shorted metal-ferroelectric-metal structure of Pca2_1 Hf<sub>0.5</sub>Zr<sub>0.5</sub>O<sub>2</sub>(001) with Mo(110) as top and bottom electrodes, 8 cation planes thick, ordered alloy, epitaxially strained bcc Mo, ideally abrupt interfaces, single polar domain, polarization with cubic fluorite as zero, directed toward the top, extra O atom between bottom-counted cation planes 6 and 7, one per 79 Å², neutral
functional: r2SCAN+rVV10
remark: not checked against measurements; includes a change in the film far from the defect
formation energy of the added O, relative to O<sub>2</sub> at 0 K, uncorrected: -1.90 eV